Simulation summary

Task: estimate the a symmetry test for piezoelectricity result for zirconium titanate [#13].
Answer: abs(d_33) 0.0 pC/N, maximum electromechanical coupling coefficient k_t² 0.0 %, maximum longitudinal piezoelectric strain coefficient 0.0 pC/N, maximum longitudinal piezoelectric stress coefficient 0.00 C/m2, largest thin-film transverse piezoelectric coefficient e31,f 0.00 C/m2 and piezoelectric voltage coefficient g_33 along the direction of its maximum 0 mV m/N